Calculated properties

When monoclinic HfO2, space group P21/c, with La on 9.38% and P on 9.38% of cation sites (zero stress, one Hf26La3P3O64 special quasirandom structure (SQS)) is calculated with DFT (LDA), the direction-averaged clamped-strain static permittivity is 18.7, the smallest principal static relative permittivity, strain-clamped is 16.3, the intermediate principal static dielectric constant (strain-clamped) is 18.8 and the largest principal static dielectric constant at fixed strain is 20.9.
We ran DFT (r2SCAN) on vacancy-compensated Ga-doped Hf0.75Zr0.25O2 (monoclinic, P21/c) with 6.25% Ga on cation sites and 1.56% vacancies on O sites (zero stress, one Hf23Zr7Ga2O63 special quasirandom structure (SQS)) and found that its direction-averaged clamped-strain static permittivity is 18.0, its smallest principal static relative permittivity, strain-clamped is 15.3, its intermediate principal static dielectric constant (strain-clamped) is 18.6 and its largest principal static dielectric constant at fixed strain is 20.3.
When P21/c monoclinic ZrO2 with cation-site La (12.5%) and anion-site F (6.25%) (zero stress, one Zr28La4O60F4 special quasirandom structure (SQS)) is calculated with hybrid DFT (HSE06), the direction-averaged clamped-strain static permittivity is 20.5, the smallest principal static relative permittivity, strain-clamped is 18.5, the intermediate principal static dielectric constant (strain-clamped) is 20.2 and the largest principal static dielectric constant at fixed strain is 22.7.
When charge-compensated La-doped tetragonal ZrO2 (P42/nmc) with La on 12.5% of cation sites and vacancies on 3.12% of O sites (Zr28La4O62 SQS supercell, one configuration, matched to the polar phase's (111) plane at 0% biaxial strain, own lowest-energy orientation) is calculated with DFT (r2SCAN) (remark: the same calculation in r2SCAN+rVV10 missed its lab check; the tetragonal cell is distorted, and is tetragonal only on average), the direction-averaged clamped-strain static permittivity is 45.2, the static relative permittivity perpendicular to the film plane, strain held fixed, 4-fold axis inclined about 55° to the normal is 38.9, the smallest principal static relative permittivity, strain-clamped is 26.3, the intermediate principal static dielectric constant (strain-clamped) is 43.1 and the largest principal static dielectric constant at fixed strain is 66.1.
We ran r2SCAN+rVV10 on o-ZrO2 (Pca2₁, polar) ((101) growth plane, +3% biaxial strain) (remark: not checked against measurements) and found that its direction-averaged clamped-strain static permittivity is 31.1, its ε⊥ (static, normal to the film plane, fixed strain) is 29.1, its average ion-clamped dielectric constant ε∞ is 5.05, its static dielectric constant along the long a axis at fixed strain is 22.0, its clamped static relative permittivity along b is 34.5 and its static k value along the polar c axis at fixed strain is 36.9.
We ran r2SCAN+rVV10 on Pca2₁ ZrO2 with 12.5% Ce on the cation sites ((001) film, +2% biaxial strain, one Zr28Ce4O64 SQS) (remark: not checked against measurements) and found that its direction-averaged clamped-strain static permittivity is 30.6, its ε⊥ (static, normal to the film plane, fixed strain) is 33.6, its average ion-clamped dielectric constant ε∞ is 5.31, its static dielectric constant along the long a axis at fixed strain is 24.5, its clamped static relative permittivity along b is 33.7 and its static k value along the polar c axis at fixed strain is 33.6.
When monoclinic (P21/c) Hf0.5Zr0.5O2 with Ni on 6.25% of the cation sites and compensating vacancies on 3.12% of the O sites (stress-free, one quasi-random Hf15Zr15Ni2O62 cell) is calculated with hybrid DFT (HSE06), the direction-averaged clamped-strain static permittivity is 17.4, the smallest principal static relative permittivity, strain-clamped is 14.9, the intermediate principal static dielectric constant (strain-clamped) is 18.1 and the largest principal static dielectric constant at fixed strain is 19.2.
When Pca2_1 ZrO2:Ge with 6.25% Ge on the cation sublattice and 1.56% uncompensated O vacancies on the O sublattice (zero stress, one Zr30Ge2O63 special quasirandom structure (SQS)) is calculated with DFT (r2SCAN) (remark: not checked against measurements), the direction-averaged clamped-strain static permittivity is 26.7, the average ion-clamped dielectric constant ε∞ is 5.03, the static dielectric constant along the long a axis at fixed strain is 22.5, the clamped static relative permittivity along b is 28.0 and the static k value along the polar c axis at fixed strain is 29.6.